DFT-PBEsol predicts that RuRhCoAl (P3m1) has a longitudinal speed of sound in a polycrystal of 6.399 km/s, a transverse speed of sound in a polycrystal of 3.514 km/s and an elastic Debye temperature of 497.0 K.

WC gives hexagonal Fe6SiSn2 (P-62m, hexagonal) a density of states within about 0.4 eV of the Fermi level of 0.863 states/eV per atom, a spin polarisation near the Fermi level of -70.49 % and a largest spin moment on one atom of 2.260 μB.

r2SCAN+SOC predicts that the (100) facet of tetragonal RuPdSrGe2 (I-4m2, tetragonal) (4.2 Å thick film) has a work function of 3.94 eV.

DFT (r2SCAN) predicts that Ca_Y (site 2 of 2) in tetragonal Pt12ScY3 (P4/mmm, tetragonal) (1 in every 6 substituted) has a substitution energy of 1.76 eV.

DFT (LDA) gives a neutral Hf vacancy (6-fold site) in Hf3AlC2 MAX phase (P63/mmc) (36-atom cell, from the pure elements) (remark: doubtful: it includes the strain energy of another functional's geometry) a formation energy of 8.33 eV.

DFT (r2SCAN) gives the (100) surface of SrZnOTe (Cmc21) (4.2 Å film) a computed band gap of 2.75 eV.

hybrid DFT (HSE06) predicts that the (100) facet of orthorhombic TiSi2C3 (Imm2, orthorhombic) (9.4 Å thick film) has an electron affinity of 3.52 eV.

DFT (LDA) predicts that tetragonal NiUAs2 (P4/nmm, tetragonal) has a density of states within about 0.4 eV of the Fermi level of 1.613 states/eV per atom and a largest spin moment on one atom of 1.359 μB.